DFT-PBEsol predicts that Sr substituting for Ba in 2H-BaCoO3 in P63/mmc (25% Sr) has a DOS near E_F (about ±0.4 eV) of 0.446 states/eV per atom, a spin polarization P close to the Fermi level of -70.18 %, a total magnetic moment per cell of 4.001 Bohr magnetons and a largest single-site spin moment (m_max) of 0.778 Bohr magnetons. DFT-r2SCAN predicts that the point defect Bi_Si in trigonal Ge₇Si in P3m1, No. 156 (1-in-4 replacement) (remark: doubtful) has a substitution energy of 1.22 eV. DFT-r2SCAN gives the (1 1 1) surface plane of cubic nickel disilicide in Fm-3m, No. 225 (slab thickness = 15.7 Å) a DOS near E_F (about ±0.2 eV) of 0.303 states/eV per atom. DFT-r2SCAN gives the point defect Ta_Al⁰ (site 2 of 5) in trigonal TaWAl₁₀ in P312, No. 149 (36 atoms per supercell) a mean outward displacement of first-shell atoms from the defect site of 0.025 Å and a maximum host-atom displacement of 0.048 Å. GFN1-xTB (tight binding) gives the point defect Bi_Mo in hexagonal TiMoSe₄ in P-6m2, No. 187 (1-in-4 replacement) (remark: doubtful: it relaxed to a cell whose proportions differ from the given one's by over 8%) a DOS near E_F (about ±0.4 eV) of 0.893 states/eV per atom. RPBE+D3 predicts that an atomically thin sheet of monoclinic MgCdCl₂Br₂ in Cm, No. 8 (1-layer-thick film) has a CBM depth below vacuum of 3.45 eV. r2SCAN+D3(BJ) gives an atomically thin sheet of monoclinic BiSbTe₃ in P2₁/m, No. 11 (2 layers thick) an ionisation energy of 4.89 eV. DFT-PBE predicts that the (1 0 0) surface plane of tetragonal rutile vanadium dioxide (slab thickness = 4.6 Å) has a mean distance to the closest neighbouring atom of 1.803 Å, a height difference between the highest and lowest nuclei in the film of 4.196 Å and a smallest interatomic separation of 1.799 Å.